Computed values

| compound | space group | system | functional | remark | κ_lat(200 K) [W/m·K] | κ_lat(400 K) [W/m·K] | κ_lat(600 K) [W/m·K] |
|---|---|---|---|---|---|---|---|
| 4H-silicon carbide | P63mc | F-for-C substitution (F_C), polytype 4H, site C_h, q = +3, N_def = 1E20 cm^-3, carrier scattering excluded, direction-averaged | HSE06 (partly with r²SCAN force constants) + T-matrix and Boltzmann transport | the same calculation in r2SCAN missed its lab check on dopants that give free carriers; the defect's scattering is probably a little low; rough, as a distortion around the defect is nearly unstable | 295 | 145 | 101 |